GaAs (space group F-43m) doped with Cd to 1.4×10²¹ cm⁻³ (6.25% substitution of Ga), neutral dopants in a periodic supercell, undoped r2SCAN lattice parameters, without SOC / r²SCAN (remark: not checked against measurements) / number of delocalised holes introduced per dopant: 1
InP (F-43m) with Cd on 3.12% of the In sites (6.1×10²⁰ cm⁻³), periodic array of neutral dopants, at the undoped r2SCAN+rVV10 lattice, no spin-orbit coupling / HSE06 on r2SCAN geometries (remark: not checked against measurements) / number of delocalised holes introduced per dopant: 1 / theoretical undoped host band gap: 1.393 eV
GaAs (F-43m) with Mg on 6.25% of the Ga sites (1.4×10²¹ cm⁻³), periodic array of neutral dopants, at the undoped r2SCAN lattice, no spin-orbit coupling / HSE06 on r2SCAN geometries (remark: not checked against measurements) / number of delocalised holes introduced per dopant: 1 / theoretical undoped host band gap: 1.300 eV
heavily doped SiGe (F-43m) with 1.56% substitution of Ge by In ([In] = 3.7×10²⁰ cm⁻³), ordered alloy, neutral dopants in a periodic supercell, undoped r2SCAN lattice parameters, without SOC / r²SCAN (remark: not checked against measurements) / number of delocalised holes introduced per dopant: 1